DFT results

amorphous indium gallium oxide with an atomic In:Ga ratio of 3:1, Ga atom (bonded to 4 O; 3.24 Å from the defect) at an O vacancy holding one H (charge +1; as H on metal; the missing O was bonded to 1 In and 2 Ga; nearest metals Ga at 1.8 Å, Ga at 2.2 Å, In at 2.3 Å, In at 3.2 Å and Ga at 3.2 Å) by HSE06 on r2SCAN geometries (remark: such values missed their lab check; a learned potential made the glass) => C_Q(⁷¹Ga) 21.0 MHz
vacant O site in amorphous InGaZnO$_4$, 168-atom cell, configuration 5 by HISS (remark: a learned potential made the glass; not checked against measurements; corrected for the glass's own relaxation) => energy of the conduction band minimum relative to the (+2/0) transition level, between each charge state's most favourable site 0.08 eV
gas-phase ion-pair formation e⁻ + HfCpBr3 → HfCpBr2⁺ + Br⁻ + e⁻ by r2SCAN-D4//ωB97X-D3(BJ) (remark: not checked against measurements) => 0 K thermochemical threshold energy 7.77 eV
(2×2)-O_hcp/Ru(0001) at θ_O = 0.25, surface Ru atom (bonded to O and 9 Ru, and to 2 C of the adsorbate; 0.9 Å below the adsorbate-free surface's top heavy atom) beside the adsorbed product of the step Ru(dmbd)(CO)3 → C9H9O3Ru* + H* (Ru(dmbd)(CO)3 dissociates at a C-H bond of one of the diene's methyls; dmbd = 2,3-dimethylbutadiene), θ = 0.99 nm⁻² by r2SCAN ΔSCF on r2SCAN+rVV10 geometries (remark: its lab check passed, but had no case like this; the product may have lower forms) => Ru 3d5/2 core-level binding energy (CLBE, Fermi-level reference, aligned to one measured peak) 280.18 eV, Ru 3d5/2 BE shift from the substrate signal 0.18 eV, Ru 3d5/2 core-level shift excluding final-state screening, relative to the same line of the substrate 0.23 eV, final-state relaxation term in BE(Ru 3d5/2) − BE(substrate Ru 3d5/2) -0.05 eV